1.56 at.% V-substituted Si (Fd-3m, impurity density 7.7×10²⁰ cm⁻³), neutral dopants arranged periodically, fixed undoped r2SCAN cell, without spin-orbit interaction by HSE06 on r2SCAN geometries (remark: not checked against measurements; its carriers are neither clearly free nor bound) => doping-induced conduction band edge shift (aligned at the host cores) 0.057 eV, CBM spectral weight 85 %, proportion of the CBM wavefunction residing on V 7.7 %
Be-doped 4H-SiC (P6₃mc, 1.3×10²¹ cm⁻³, 2.78% of C sites substituted), neutral dopant in a periodic supercell, quasi-cubic site with 4 Si neighbors, undoped r2SCAN lattice parameters, 3m site symmetry, without SOC by HSE06 on r2SCAN geometries (remark: not checked against measurements; another form is close in energy, and other methods may prefer it) => doping-induced conduction band edge shift (aligned at the host cores) 0.141 eV, CBM spectral weight 95 %, proportion of the CBM wavefunction residing on Be 1.0 %, E_c(minority spin) − E_c(majority spin) 0.039 eV
4H-SiC (P63mc) with Pb on 6.25% of the Si sites (3.0×10²¹ cm⁻³), periodic array of neutral dopants, site beside 4 C (hexagonal), at the undoped r2SCAN lattice, site symmetry 3m, no spin-orbit coupling by LAK on r2SCAN geometries (remark: not checked against measurements; another form is close in energy, and other methods may prefer it) => doping-induced conduction band edge shift (aligned at the host cores) 0.164 eV, CBM spectral weight 92 %, proportion of the CBM wavefunction residing on Pb 4.6 %
BP (F-43m) with Mg replacing 1.56% of the B atoms (6.7×10²⁰ cm⁻³), neutral dopants arranged periodically, fixed undoped r2SCAN cell, without spin-orbit interaction by LAK on r2SCAN geometries (remark: not checked against measurements; its carriers are neither clearly free nor bound) => doping-induced conduction band edge shift (aligned at the host cores) 0.041 eV, CBM spectral weight 96 %, proportion of the CBM wavefunction residing on Mg 0.4 %